First-principles data

crystal	space group	system	method	remark	result	experimental value
YVAs$_{4}$	#31	-	PET-OMat-S (machine-learned potential)	-	volume 18.9 Å³ per atom	-
ordered Hf$_{0.75}$Ti$_{0.25}$S$_{2}$	#10	isolated sheet, 2-layer slab	DFT-LDA	-	ionization potential 6.28 eV	-
IrCuAl4	I422	Ag substituting for Cu, 1 in 4	DFT (PBEsol)	-	density of states within about 0.4 eV of the Fermi level 0.428 states/eV per atom	-
Li3Au	Fm-3m	(110) surface, 8.8 Å film	DFT (PBE)	-	work function 3.16 eV	-
Cu$_{3}$Ga	#194	(0001) slab, d$_{slab}$ = 8.5 Å	DFT (PBE)	-	surface energy 1.08 J/m²	-
ordered NiGe$_{0.5}$Si$_{0.5}$	#26	(0 1 0) slab, d$_{slab}$ = 5.7 Å	DFT (PBE)	-	mean distance to the nearest neighbour 2.286 Å; distance between the film's outermost nuclei 4.297 Å; shortest distance between two atoms 2.237 Å	-
CdI2-type HfSe$_{2}$	-	-	DFT-LDA	doubtful: the gap is so narrow that the bands may be crossed or inverted	calculated band gap 0.14 eV	band gap 1.13 eV (CdI2 type, indirect, optical absorption)
Ca12N4AsP3	Pm	-	rev-vdW-DF2	doubtful: it includes the strain energy of another functional's geometry	formation energy -1.21 eV per atom	-
ScInGaN$_{3}$	#156	(11$\bar{2}$0) slab, d$_{slab}$ = 9.5 Å	DFT-LDA	-	ionization potential 4.81 eV	-
B2 IrAl	#221	(1 1 0) slab, d$_{slab}$ = 8.5 Å	DFT (PBEsol)	-	surface energy 2.16 J/m²	-
Mn$_{4}$Co$_{2}$CuAuAl$_{8}$	#69	-	DFT (PBEsol)	-	mean distance from Cu to its 12 nearest neighbours 2.651 Å	-
Mo$_{3}$B$_{2}$	#127	neutral molybdenum monovacancy (VMo) (6-fold site), supercell size: 30 atoms, chemical potential limit: B-rich	PET-MAD-S 1.6 (machine-learned potential)	-	formation energy 2.03 eV	-
ordered Ba$_{0.25}$Sr$_{0.75}$O	#221	-	DFT (r2SCAN)	doubtful: it includes the strain energy of another functional's geometry	energy of mixing from BaO and SrO in the Fm-3m structure 50.36 meV/atom	-
YNi$_{2}$Si$_{2}$	#139	aluminum atom occupying a silicon lattice site (AlSi), 1 of 10 replaced	MS2	doubtful: it includes the strain energy of another functional's geometry	substitution energy 0.63 eV	-
Cd$_{2}$HgS$_{3}$	#36	-	Stillinger-Weber (force field)	-	volume 24.9 Å³ per atom	-
ScSbTe3	-	sheet	DFT (PBE)	doubtful	electron affinity 3.54 eV	-
In2Ga2AlP5	Cm	neutral P vacancy (site 4 of 5), 30-atom cell	DFT-LDA	doubtful	net spin moment of the cell 0.350 μB; largest spin moment on one atom 0.022 μB	-
BaSnF4	P4/nmm	-	GLLB-SC	-	calculated band gap 5.73 eV	-
FeSi-type CoSi	-	(0 0 1) slab, d$_{slab}$ = 4.4 Å	DFT-LDA	-	work function 4.85 eV	CoSi (P213): work function 4.87 eV (polycrystal)
Fe3Co2Pt	P2/m	(100) surface, 12.6 Å film	DFT (PBE)	-	surface energy 1.75 J/m²	-
ordered AlP$_{0.25}$As$_{0.5}$Sb$_{0.25}$	#160	(11$\bar{2}$0) slab, d$_{slab}$ = 6.1 Å	SevenNet-0 (machine-learned potential)	-	surface energy 0.55 J/m²	-
PbCaTiRuO$_{6}$	#82	-	DFT-LDA	doubtful: it includes the strain energy of another functional's geometry	formation energy -2.37 eV per atom	-
As$_{2}$Se$_{3}$	#166	isolated sheet, 2-layer slab	PBE+D3(BJ)	-	calculated band gap 0.50 eV	bulk As2Se3 (amorphous): optical gap 1.76 eV (298 K, Tauc gap)
Cd2SeTe	P3m1	(11-20) surface, 6.8 Å film	RPBE	-	ionization potential 5.54 eV	-
ordered Sb$_{2}$S$_{1.5}$Te$_{1.25}$Se$_{0.25}$	#6	-	DFT (r2SCAN)	-	calculated band gap 0.56 eV	-
InN	#216	(1 1 0) slab, d$_{slab}$ = 7.1 Å	DFT (PBE)	-	surface energy 1.25 J/m²	-
AlSc$_{2}$N$_{3}$	#139	(0 0 1) slab, d$_{slab}$ = 6.5 Å	DFT (r2SCAN)	-	electron affinity 1.87 eV	-
LuS	#194	(10$\bar{1}$0) slab, d$_{slab}$ = 12.5 Å	DFT (PBEsol)	-	mean distance to the nearest neighbour 2.659 Å; distance between the film's outermost nuclei 11.36 Å; shortest distance between two atoms 2.623 Å	-
Pb3HgSeTe3	Amm2	-	hybrid DFT (HSE06)	-	calculated band gap 0.47 eV	-
Zn$_{2}$CdSSe$_{2}$	#1	-	MACE-MPA-0 (machine-learned potential)	-	transverse speed of sound in a polycrystal 2.103 km/s; elastic Debye temperature 241.4 K	-
MoSeTe	P-6m2	neutral Mo interstitial, 24-atom cell	rVV10	-	largest shift of a host atom 1.130 Å	-
SnWO$_{5}$	#26	-	DFT (PBEsol)	doubtful	hole mass (harmonic mean over directions) 2.490 m_e	-